{"compound": "SrZrSe3", "space_group": "Pnma", "system": "electrons", "method": "HSE06+SOC", "Seebeck coefficient at 300 K and a carrier concentration of 1e+18 cm⁻³ [μV/K]": -436, "Seebeck coefficient at 300 K and a carrier concentration of 1e+19 cm⁻³ [μV/K]": -243, "Seebeck coefficient at 300 K and a carrier concentration of 1e+20 cm⁻³ [μV/K]": -87, "Seebeck coefficient at 300 K and a carrier concentration of 1e+21 cm⁻³ [μV/K]": -17}
{"compound": "TiAl3-type TaPd3", "method": "DFT-r2SCAN", "plasma energy ħω_p [eV]": 4.6, "vF,rms [×10⁶ m/s]": 0.61, "ω_log [meV]": 15, "Allen–Dynes root-mean-square phonon frequency ω2 [meV]": 17, "EPC constant λ × second moment of the phonon energy ⟨ω²⟩ [meV²]": 51, "λ-weighted median phonon energy [meV]": 16}
{"compound": "MgGaN", "space_group": "P4/nmm", "method": "DFT-r2SCAN", "remark": "without LO-TO splitting", "highest Γ-point phonon frequency [cm^-1]": 778}
{"compound": "YScN2", "space_group": "P4/mmm", "method": "DFT-r2SCAN", "remark": "has imaginary modes; without LO-TO splitting", "highest Γ-point phonon frequency [cm^-1]": 535}
{"compound": "Dy3CuSnSe7", "space_group": "P63", "system": "for T = 300 K", "method": "DFT-r2SCAN", "median free path of the heat carriers [nm]": 11, "v_median of heat-carrying phonons [km/s]": 1.5, "median τph (heat carriers) [ps]": 6.3}
{"compound": "trirutile Fe2TeO6", "method": "r2SCAN+U", "maximum phonon frequency [cm^-1]": 765, "average phonon wavenumber [cm^-1]": 392, "first-moment Debye temperature [K]": 752, "widest gap in the phonon density of states [cm^-1]": 0, "zero-point vibrational energy [meV/atom]": 72.9, "specific heat at constant volume at 298 K [J/(g K)]": 0.492}
{"compound": "GeTa2O6", "space_group": "Cc", "method": "DFT-r2SCAN", "remark": "signs depend on the cell's orientation", "piezo coefficient d31 [pC/N]": 0.8, "piezo coefficient d32 [pC/N]": -0.1, "piezo coefficient d33 [pC/N]": 3.3, "piezo coefficient d35 [pC/N]": 6.6}
{"compound": "BaSr3Bi2O", "space_group": "I4mm", "system": "holes", "method": "r2SCAN+SOC", "remark": "The undoped crystal's own electrons and holes change the coefficient by 10 μV/K or more up to 10¹⁹ per cm³ at 900 K, and the second set's often at heavier doping and lower temperature too. Those values hang on the gap, and on giving electrons and holes the same relaxation time. r2SCAN usually makes a gap too narrow. HSE06 gives these bands a gap of 0.68 eV", "maximum PF/τ at 300 K [×10¹⁰ W/(m K² s)]": 4.7, "maximum PF/τ at 600 K [×10¹⁰ W/(m K² s)]": 9.3, "maximum PF/τ at 900 K [×10¹⁰ W/(m K² s)]": 14}
{"compound": "Sr2SnO4", "space_group": "Cmce", "method": "DFT-r2SCAN", "Raman shift Δν̃ of the most intense peak [cm^-1]": 574, "% of total integrated Raman intensity in the dominant peak": 68, "absolute Raman efficiency of the dominant peak [×10⁻⁹ per cm per sr]": 120, "total Raman scattering efficiency [×10⁻⁹ per cm per sr]": 170, "average electronic dielectric constant": 3.64}
{"compound": "antiperovskite Li3OBr", "system": "for T = 300 K", "method": "DFT-r2SCAN", "100 × F_cubic/F_harmonic at classical thermal displacements": 17, "percentage contribution of four-phonon processes to the scattering of heat-carrying phonons": 15, "percentage contribution of tunneling to thermal conductivity": 8}
{"compound": "DyWB4", "space_group": "Pbam", "method": "DFT-r2SCAN", "high-frequency dielectric constant ε∞": 29.8, "ionic dielectric constant": 5.81, "index of refraction (n)": 5.46, "linear birefringence": 0.550, "electronic zero-frequency reflectivity R(0)": 0.477, "clamped-ion polarisability [Å³ per formula unit]": 13.7}
{"compound": "Sr3TaP3O", "space_group": "Pnma", "method": "r2SCAN+rVV10", "root-mean-square displacement of Sr along one axis at 298 K [Å]": 0.099, "root-mean-square displacement of Ta along one axis at 298 K [Å]": 0.078, "root-mean-square displacement of P along one axis at 298 K [Å]": 0.099, "root-mean-square displacement of O along one axis at 298 K [Å]": 0.093}
{"compound": "w-BN", "space_group": "P63mc", "system": "electron transport", "method": "HSE06+SOC", "Seebeck coefficient at 600 K and a carrier concentration of 1e+18 cm⁻³ [μV/K]": -527, "Seebeck coefficient at 600 K and a carrier concentration of 1e+19 cm⁻³ [μV/K]": -330, "Seebeck coefficient at 600 K and a carrier concentration of 1e+20 cm⁻³ [μV/K]": -149}
{"compound": "Zr3RhIrIn3", "space_group": "P-6", "method": "DFT-r2SCAN", "median phonon energy weighted by contribution to the resistivity at 77 K [meV]": 12}
{"compound": "Rb2CdCl2F2", "space_group": "I4/mmm", "system": "for T = 300 K", "method": "r2SCAN+rVV10", "κph [W/mK]": 2.0, "κL (isotopically pure) [W/mK]": 2.0, "lattice contribution to the thermal conductivity with 100 nm grains [W/mK]": 1.5, "lattice heat diffusivity [mm²/s]": 1.2, "ρc_v [MJ/(m³ K)]": 1.70, "mode-heat-capacity-weighted average anharmonic linewidth as a percentage of frequency": 6.1}
{"compound": "rocksalt MgO", "method": "DFT-r2SCAN", "⟨ħω_LO⟩ [meV]": 89}